First-principles data

Cr3Fe3Sn2 (No. 187) by MACE-MPA-0 (machine-learned potential) => lowest optical phonon at the zone centre (negative if imaginary) 84.31 cm⁻¹
NiPd (No. 187) by PBEsol => density of states within about 0.2 eV of the Fermi level 1.947 states/eV per atom, spin polarisation near the Fermi level -82.13 %, shear modulus (Hill average) 64.35 GPa, Young's modulus (Hill average) 174.8 GPa, elastic constant C11 298.6 GPa, elastic constant C12 161.5 GPa
Mo2SeTe3 (P3m1), -1.2% biaxial strain in the (0001) plane by rev-vdW-DF2 => theoretical band gap 0.62 eV
SiGe (Cm), at 3 GPa by PBE => longest distance from Ge to its first shell of neighbours 2.471 Å, change in volume -3.979 %
Hf2TaNb2C5 (No. 12) by r2SCAN => formation energy -0.92 eV/atom
MgZn3O4 (No. 156), biaxially strained by -1.2% in the (0001) plane by PBE+D3(BJ) => mean electron effective mass 0.22 m_e
YScTa2O8 (P2), -0.75% uniaxial strain along [100] by LDA => longest distance from Y to its first shell of neighbours 2.311 Å, mean transverse strain 0.669 %
Mo2S3Se (No. 31) by GFN1-xTB (tight binding) (remark: doubtful: it relaxed to a cell whose proportions differ from the given one's by over 8%) => volume 18.5 Å³/atom
MgHg5O6 (No. 8) by PBE => density 8.940 g/cm³, mean distance to the nearest neighbour 2.187 Å, lattice constant a 13.56 Å, lattice constant b 3.625 Å, lattice constant c 8.739 Å, β of the conventional cell 103.7 °
CdZnGe2O6 (No. 146), in the unit cell of CdZnSn2O6 by HSE06@PBE => theoretical smallest direct gap 2.470 eV
Sn7C (No. 156) by PBEsol => volume 29.8 Å³/atom
WMoTe4, ultrathin sheet by WC => theoretical band gap 1.08 eV